{"formula": "Ba4BiP", "sg": "P4/mmm", "case": "neutral Ba vacancy, 24-atom cell", "xc": "DFT-PBEsol", "electronic DOS in a window of about ±0.4 eV centered on the Fermi energy [states/eV per atom]": 0.663}
{"formula": "manganese(II) selenide (MnSe)", "sg": "Amm2, No. 38", "case": "substitutional Sb impurity at the Se site (5-fold site), 1 of 12 replaced", "xc": "DFT-HSE06", "calculated largest Eg near the Fermi energy [eV]": 1.086, "calculated energy gap between occupied and unoccupied states [eV]": 0.426, "total magnetization of the cell [μB]": 1, "largest local magnetic moment (spin contribution) [μB]": 4.430, "measured": "undoped MnSe (NaCl type, Fm-3m): band gap 2.5 eV"}
{"formula": "NbV₇W₆", "sg": "Pm, No. 6", "xc": "PET-MAD-S 1.6 (machine-learned potential)", "heat of formation [eV/atom]": -0.1}
{"formula": "InGaAlN₃", "sg": "Cc, No. 9", "case": "substitutional Cd impurity at the In site, 1 of 6 replaced", "xc": "PET-OMat-S (machine-learned potential)", "substitution energy [eV]": 1.4}
{"formula": "In₃AlAs₂Sb₂", "sg": "R3m, No. 160", "xc": "SevenNet-l3i5+D3(BJ) (machine-learned potential)", "heat of formation [eV/atom]": -0.1}
{"formula": "HfWO₄", "sg": "I4₁md, No. 109", "xc": "DFT-PBEsol", "lowest zone-centre optic mode frequency (negative when imaginary) [cm⁻¹]": 70.02}
{"formula": "HfTiIr₄Zn₂", "sg": "P4/mmm, No. 123", "case": "neutral Ti-on-Ir antisite defect, periodic cell with 32 atoms", "xc": "HSE12s", "electronic DOS in a window of about ±0.4 eV centered on the Fermi energy [states/eV per atom]": 0.147}
{"formula": "Ni₁₀SnSiSe₄", "sg": "Cmmm, No. 65", "xc": "rev-vdW-DF2", "heat of formation [eV/atom]": -0.3}
{"formula": "InAl₂P₂As", "sg": "Cm, No. 8", "case": "(010)-oriented surface, 6.0 Å thick film", "xc": "DFT-r2SCAN", "calculated band gap Eg [eV]": 0.9}
{"formula": "V₂HfTa₂C₅", "sg": "R3m, No. 160", "case": "neutral missing vanadium atom (site 1 of 2), periodic cell with 40 atoms", "xc": "DFT-r2SCAN", "electronic DOS in a window of about ±0.4 eV centered on the Fermi energy [states/eV per atom]": 0.332}
{"formula": "Ca₂Mg₄Zn", "sg": "R3̄m, No. 166", "xc": "PET-MAD-S 1.6 (machine-learned potential)", "cell volume per atom [A^3/atom]": 26}
{"formula": "Sc2AlSi2", "sg": "P4/mbm", "xc": "DFT-HSE06", "remark": "doubtful: it includes the strain energy of another functional's geometry", "heat of formation [eV/atom]": -0.8}